According to r²SCAN+rVV10, ScKSe4 (P4/nbm) has a density-of-states mass of conduction electrons of 2.9 m0, a conduction-band effective DOS at room temperature of 1.3e+20 cm^-3, an energy of the next conduction band above the lowest one of 0.24 eV, a hole effective mass m_p* of 0.44 m0, a density-of-states mass m_d* for holes of 1.1 m0 and an effective density of states at the valence band edge at room temperature of 2.7e+19 cm^-3.
At the r²SCAN+rVV10 level, PdS2Cl6 (P-1) shows a density-of-states mass of conduction electrons of 5.4 m0, a conduction-band effective DOS at room temperature of 3.1e+20 cm^-3, an energy of the next conduction band above the lowest one of 0.59 eV, a hole effective mass m_p* of 3.3 m0, a density-of-states mass m_d* for holes of 9.0 m0 and an effective density of states at the valence band edge at room temperature of 6.8e+20 cm^-3.
According to r²SCAN+rVV10, AcPuN2I (P21/m) has a density-of-states mass of conduction electrons of 20 m0, a conduction-band effective DOS at room temperature of 2.2e+21 cm^-3, an energy offset of the next same-spin conduction band of 0.00 eV, a hole effective mass m_p* of 9.1 m0, a density-of-states mass m_d* for holes of 7.0 m0 and an effective density of states at the valence band edge at room temperature of 4.6e+20 cm^-3.
According to r²SCAN+rVV10, Ga2BaGeSe6 (C2/c) has a density-of-states mass of conduction electrons of 1.1 m0, a conduction-band effective DOS at room temperature of 2.7e+19 cm^-3, an energy of the next conduction band above the lowest one of 0.41 eV, a hole effective mass m_p* of 1.2 m0, a density-of-states mass m_d* for holes of 1.7 m0 and an effective density of states at the valence band edge at room temperature of 5.7e+19 cm^-3.
At the DFT-r2SCAN level, TaO2 (I41/a) shows a density-of-states mass of conduction electrons of 1.0 m0, a conduction-band effective DOS at room temperature of 2.6e+19 cm^-3, an energy of the next conduction band above the lowest one of 0.02 eV, a hole effective mass m_p* of 3.1 m0, a density-of-states mass m_d* for holes of 6.8 m0 and an effective density of states at the valence band edge at room temperature of 4.4e+20 cm^-3.
At the DFT-r2SCAN level, Cs2Pu3O8(TeO3)2 (P-1) shows a density-of-states mass of conduction electrons of 11 m0, a conduction-band effective DOS at room temperature of 9.8e+20 cm^-3, an energy offset of the next same-spin conduction band of 0.12 eV, an energy distance to the bottom of the conduction band of opposite spin of 0.06 eV, a hole effective mass m_p* of 6.5 m0 and a density-of-states mass m_d* for holes of 6.3 m0.
According to DFT-r2SCAN, Al4EuBaO8 (P-31m) has a density-of-states mass of conduction electrons of 0.26 m0, a conduction-band effective DOS at room temperature of 3.3e+18 cm^-3, an energy offset of the next same-spin conduction band of 1.80 eV, an energy distance to the bottom of the conduction band of opposite spin of 0.15 eV and a ΔE to next VB (same spin) of 0.00 eV.
At the DFT-r2SCAN level, In5Y3S12 (P21/m) shows a density-of-states mass of conduction electrons of 1.4 m0, a conduction-band effective DOS at room temperature of 4.2e+19 cm^-3, an energy of the next conduction band above the lowest one of 0.02 eV, a hole effective mass m_p* of 3.0 m0, a density-of-states mass m_d* for holes of 5.4 m0 and an effective density of states at the valence band edge at room temperature of 3.1e+20 cm^-3.
At the r²SCAN+rVV10 level, CuTlSbBr6 (C2) shows a density-of-states mass of conduction electrons of 9.6 m0, a conduction-band effective DOS at room temperature of 7.4e+20 cm^-3, an energy offset of the next same-spin conduction band of 2.24 eV, a hole effective mass m_p* of 2.4 m0, a density-of-states mass m_d* for holes of 4.2 m0 and an effective density of states at the valence band edge at room temperature of 2.1e+20 cm^-3.
At the r²SCAN+U level, CeGa3B4O12 (R32) shows a density-of-states mass of conduction electrons of 16 m0, a conduction-band effective DOS at room temperature of 1.5e+21 cm^-3, an energy offset of the next same-spin conduction band of 0.00 eV, an energy distance to the bottom of the conduction band of opposite spin of 0.80 eV, a density-of-states mass m_d* for holes of 16 m0 and an effective density of states at the valence band edge at room temperature of 1.7e+21 cm^-3.
At the r²SCAN+U level, MoKCsF6 (P-31c) shows a density-of-states mass of conduction electrons of 11 m0, a conduction-band effective DOS at room temperature of 8.7e+20 cm^-3, an energy offset of the next same-spin conduction band of 0.00 eV, an energy distance to the bottom of the conduction band of opposite spin of 1.08 eV, a density-of-states mass m_d* for holes of 23 m0 and an effective density of states at the valence band edge at room temperature of 2.8e+21 cm^-3.
At the DFT-r2SCAN level, RbNF6 (R-3) shows a density-of-states mass of conduction electrons of 2.0 m0, a conduction-band effective DOS at room temperature of 7e+19 cm^-3, an energy of the next conduction band above the lowest one of 3.87 eV and an energy offset between the first and second valence bands of 0.00 eV.